First-principles data

Within B3LYP-D4/C-PCM, the first transition state in the aqueous cleavage of the Si-C bond of Si(OSiH3)(OH)2-CH3 (a cluster model of a low-k organosilicate) by HF2⁻ (3 further explicit waters, etchant at 1 mol/L, associative path; at this point: Si-F forms and H transfer) is found to have a Si–C distance to the leaving group of 1.844 Å, an imaginary frequency (absolute value) of 162 1/cm, a forming Si–F bond distance of 2.432 Å and an angle of the bond being formed to the leaving-group bond of 89 deg. the transition state of the gas-phase ligand exchange Rh(CH2CHCH2)(CO)2 + SiH3N(CH3)2 → Rh(N(CH3)2)(CO)2 + SiH3CH2CHCH2 (singlet path) was studied in ωB97X-D3(BJ), where its forming Si–C bond length equals 2.11 Å and its Mayer bond order (MBO) of the Si–C bond being formed equals 0.69. the third transition state in the aqueous cleavage of the Si-C bond of SiF3-CH3 (a cluster model of a low-k organosilicate) by NH2O⁻ (3 further explicit waters, etchant at 1 mol/L, associative path; at this point: Si-C breaks and H transfer) was studied in B3LYP-D4/C-PCM, where its Si–C distance to the leaving group equals 2.270 Å and its imaginary frequency (absolute value) equals 1208 1/cm. Within ωB97X-D3(BJ), gaseous Si(nPr)(OMe)⁺ (doublet, cation of: methoxo(propyl)silicon) is found to have a Si–C interatomic distance (central atom to ligand) of 1.875 Å, a d(Si–O) of 1.572 Å and a θ(C–Si–O) of 113 deg. Within PBE0-D3(BJ), gaseous Si(iPr)Cl3 is found to have a Si-C bond length (central atom to ligand) of 1.860 Å, a Si-Cl bond length (central atom to ligand) of 2.043 Å, an intrinsic atomic orbital charge on the central Si of 1.14 e and a Bader charge of the central Si atom of 2.88 e. Within PBE0-D3(BJ), gaseous Si(nPr)F3 is found to have a Si-C bond length (central atom to ligand) of 1.833 Å, a Si-F bond length (central atom to ligand) of 1.581 Å, an intrinsic atomic orbital charge on the central Si of 1.94 e and a Bader charge of the central Si atom of 3.20 e. Within B3LYP-D4/C-PCM, the second intermediate in the aqueous cleavage of the Si-C bond of SiF3-CH3 (a cluster model of a low-k organosilicate) by acid hydrolysis with H3O⁺ (3 further explicit waters, etchant at 1 mol/L, associative path; at this point: adduct) is found to have a Si–C distance to the leaving group of 1.883 Å. Within PBE0-D3(BJ), gaseous SiMe3(SH) is found to have a Si-C bond length (central atom to ligand) of 1.867 Å, a Si-S bond length (central atom to ligand) of 2.159 Å, an intrinsic atomic orbital charge on the central Si of 1.12 e and a Bader charge of the central Si atom of 2.81 e. Within ωB97X-D3(BJ), the transition state of the gas-phase protolysis Si(CH3)3(N(CH3)2) + HCOOH → Si(CH3)2(N(CH3)2)(OCHO) + CH4 (on the singlet surface) is found to have a length of the Si-C bond being cleaved of 2.15 Å, a Mayer bond index of the breaking Si···C bond of 0.61, a length of the H-O bond being cleaved of 1.37 Å, a Mayer bond index of the breaking H···O bond of 0.36, a forming Si–O bond length of 2.30 Å and a Mayer bond order (MBO) of the Si–O bond being formed of 0.36. Within B3LYP-D4/C-PCM, the first transition state in the aqueous cleavage of the Si-C bond of Si(OH)3-CH3 (a cluster model of a low-k organosilicate) by OH⁻ (3 further explicit waters, etchant at 1 mol/L, associative path; at this point: Si-O forms) is found to have a Si–C distance to the leaving group of 1.864 Å, an imaginary frequency (absolute value) of 168 1/cm, a forming Si–O bond distance of 2.380 Å and an angle of the bond being formed to the leaving-group bond of 83 deg. Within ωB97X-D3(BJ), gaseous SiEtCl3 (name: trichloro(ethyl)silane) is found to have a Si–C interatomic distance (central atom to ligand) of 1.846 Å, a Si–Cl interatomic distance (central atom to ligand) of 2.037 Å, a θ(C–Si–Cl) of 111 deg and an angle subtended at Si by two Cl atoms of 108 deg. the intermediate in the aqueous cleavage of the Si-C bond of Si(OH)3-CH2SiH3 (a cluster model of SiC or SiCO) by F⁻ (no further explicit waters, etchant at 1 mol/L, associative path; at this point: adduct) was studied in B3LYP-D4/C-PCM, where its Si–C distance to the leaving group equals 1.887 Å, its interatomic distance between Si and F in the new bond equals 1.812 Å and its ∠(new ligand–central atom–leaving group) equals 90 deg. gaseous SiMe(NEt2)⁺ (doublet, cation of: (diethylamido)(methyl)silicon) was studied in ωB97X-D3(BJ), where its Si–C interatomic distance (central atom to ligand) equals 1.855 Å, its d(Si–N) equals 1.649 Å and its θ(C–Si–N) equals 119 deg. the transition state in the aqueous cleavage of the Si-C bond of SiF-CH2 at a corner of the cage Si4(CH2)6, whose other corners bear H (a cluster model of SiC) by acid hydrolysis with H3O⁺ (3 further explicit waters, etchant at 1 mol/L, direct path with no adduct; at this point: Si-O forms, Si-C breaks and 4 H transfers) was studied in B3LYP-D4/C-PCM, where its Si–C distance to the leaving group equals 2.183 Å, its imaginary frequency (absolute value) equals 114 1/cm, its forming Si–O bond distance equals 3.147 Å and its angle of the bond being formed to the leaving-group bond equals 157 deg. Within B3LYP-D4/C-PCM, the intermediate in the aqueous oxidation of the Si-C bond of Si(OSiH3)3-CH3 (a cluster model of a low-k organosilicate) by H2O2 (3 further explicit waters, etchant at 1 mol/L, multistep oxidation; at this point: adduct) is found to have a Si–C distance to the leaving group of 1.875 Å. the first transition state in the aqueous cleavage of the Si-C bond of Si(OH)3-CH2CH2SiH3 (a cluster model of SiC or SiCO) by acid hydrolysis with H3O⁺ (3 further explicit waters, etchant at 1 mol/L, dissociative path; at this point: Si-C breaks and 2 H transfers) was studied in B3LYP-D4/C-PCM, where its Si–C distance to the leaving group equals 2.008 Å and its imaginary frequency (absolute value) equals 748 1/cm. the transition state of the gas-phase reaction CoCp(CO)2 + Si(NH2)4 → Co(NH2)(CO)2 + Si(NH2)3(cyclo[CHCHCHCHCH]) (singlet path; second reactant: a molecular model of an amino group; surface modeled: silicon nitride) was studied in ωB97X-D3(BJ) (remark: another of the model's groups binds in the highest saddle, which may lie too low), where its forming Si–C bond length equals 2.53 Å and its Mayer bond order (MBO) of the Si–C bond being formed equals 0.36. Within B3LYP-D4/C-PCM, the intermediate in the aqueous cleavage of the Si-C bond of Si(OH)3-CH2CH2SiH3 (a cluster model of SiC or SiCO) by OH⁻ (3 further explicit waters, etchant at 1 mol/L, associative path; at this point: adduct) is found to have a Si–C distance to the leaving group of 1.897 Å. Within B3LYP-D4/C-PCM, the first transition state in the aqueous oxidation of the Si-C bond of Si(OSiH3)3-CH3 (a cluster model of a low-k organosilicate) by HO2⁻ (3 further explicit waters, etchant at 1 mol/L, multistep oxidation; at this point: Si-O forms) is found to have a Si–C distance to the leaving group of 1.841 Å, an imaginary frequency (absolute value) of 68 1/cm, a forming Si–O bond distance of 2.650 Å and an angle of the bond being formed to the leaving-group bond of 76 deg. gaseous SiPhCl2⁻ (singlet, anion of: dichloro(phenyl)silicon) was studied in ωB97X-D3(BJ), where its Si–C interatomic distance (central atom to ligand) equals 1.937 Å, its Si–Cl interatomic distance (central atom to ligand) equals 2.205 Å, its θ(C–Si–Cl) equals 96 deg and its angle subtended at Si by two Cl atoms equals 97 deg. the product complex (PC) of Al(CH3)3(g) + SiF(OSiH3)3(g) → Al(CH3)2F(g) + Si(CH3)(OSiH3)3(g) (singlet; second reactant: a molecular model of a fluoride; surface modeled: silica) was studied in ωB97X-D3(BJ), where its r(Si–C) for the bond made in the reaction equals 1.83 Å and its Si–C Mayer BO (bond made in the reaction) equals 1.26. Within ωB97X-D3(BJ), gaseous SiPh(OMe) (name: methoxo(phenyl)silicon) is found to have a Si–C interatomic distance (central atom to ligand) of 1.879 Å, a d(Si–O) of 1.655 Å and a θ(C–Si–O) of 99 deg. the second transition state in the aqueous cleavage of the Si-C bond of Si(CH2SiH3)F2-CH2SiH3 (a cluster model of SiC or SiCO) by HF2⁻ (3 further explicit waters, etchant at 1 mol/L, associative path; at this point: Si-C breaks and H transfer) was studied in B3LYP-D4/C-PCM, where its Si–C distance to the leaving group equals 2.034 Å and its imaginary frequency (absolute value) equals 846 1/cm. gaseous SiMe2(NMe2) (name: (dimethylamido)dimethylsilicon) was studied in ωB97X-D3(BJ), where its Si–C interatomic distance (central atom to ligand) equals 1.884 Å, its d(Si–N) equals 1.736 Å, its angle subtended at Si by two C atoms equals 109 deg and its θ(C–Si–N) equals 109 deg. Within PBE0-D3(BJ), gaseous SiPh(OMe)3 is found to have a Si-C bond length (central atom to ligand) of 1.852 Å, a Si-O bond length (central atom to ligand) of 1.630 Å, an intrinsic atomic orbital charge on the central Si of 1.68 e and a Bader charge of the central Si atom of 3.18 e. the intermediate in the aqueous cleavage of the Si-C bond of SiF3-CH3 (a cluster model of a low-k organosilicate) by H3PO4 (3 further explicit waters, etchant at 1 mol/L, associative path; at this point: adduct) was studied in B3LYP-D4/C-PCM, where its Si–C distance to the leaving group equals 1.856 Å, its interatomic distance between Si and O in the new bond equals 1.706 Å and its ∠(new ligand–central atom–leaving group) equals 121 deg. gaseous Si(nBu)F3⁺ (doublet, cation of: butyltrifluorosilane) was studied in ωB97X-D3(BJ), where its Si–C interatomic distance (central atom to ligand) equals 1.936 Å, its Si–F interatomic distance (central atom to ligand) equals 1.563 Å, its smallest C–Si–F bond angle equals 106 deg, its widest C–Si–F angle equals 107 deg, its smallest ∠(F–Si–F) equals 111 deg and its maximum F-Si-F angle equals 112 deg. Within ωB97X-D3(BJ), gaseous Si(vinyl)Cl2⁺ (singlet, cation of: dichloro(vinyl)silicon) is found to have a Si–C interatomic distance (central atom to ligand) of 1.787 Å, a Si–Cl interatomic distance (central atom to ligand) of 1.959 Å, a θ(C–Si–Cl) of 121 deg and an angle subtended at Si by two Cl atoms of 117 deg. Within ωB97X-D3(BJ), gaseous Si(vinyl)Cl3 (name: trichloro(vinyl)silane) is found to have a Si–C interatomic distance (central atom to ligand) of 1.835 Å, a Si–Cl interatomic distance (central atom to ligand) of 2.033 Å, a smallest C–Si–Cl bond angle of 110 deg, a widest C–Si–Cl angle of 111 deg, a smallest ∠(Cl–Si–Cl) of 108 deg and a maximum Cl-Si-Cl angle of 109 deg. the homogeneous gas-phase reaction in which Si(CH3)3(N(CH3)2) exchanges a ligand with SiH2Cl2 to yield SiCl(CH3)2(N(CH3)2) and SiH2ClCH3 was studied in ωB97X-D3(BJ), where its r(Si–C) of the reacting bond in the first reactant equals 1.87 Å, its Si–C Mayer bond order in the first reactant (reacting bond) equals 1.13, its first reactant's Hirshfeld charge on silicon equals 0.41 e, its reacting Si-Cl bond distance in reactant 2 equals 2.04 Å, its Mayer bond index for the Si-Cl bond that reacts in the second reactant equals 1.18 and its Hirshfeld charge on Si in the second reactant equals 0.35 e. the gas-phase reaction RuCp2 + Si(OH)3(Si(OH)3) → Ru(Si(OH)3)Cp + Si(OH)3(cyclo[CHCHCHCHCH]) (second reactant: a molecular model of an oxygen vacancy, which is an Si-Si bond; surface modeled: silica) was studied in ωB97X-D3(BJ), where its length of the new silicon–carbon bond in the second reaction product equals 1.88 Å, its Mayer bond order of the new Si-C bond in the second product equals 0.95 and its partial atomic charge of silicon in the second product (Hirshfeld method) equals 0.52 e. Within B3LYP-D4/C-PCM, the intermediate in the aqueous cleavage of the Si-C bond of SiF3-CH3 (a cluster model of a low-k organosilicate) by F⁻ (3 further explicit waters, etchant at 1 mol/L, associative path; at this point: adduct) is found to have a Si–C distance to the leaving group of 1.893 Å, an interatomic distance between Si and O in the new bond of 2.063 Å and a ∠(new ligand–central atom–leaving group) of 180 deg.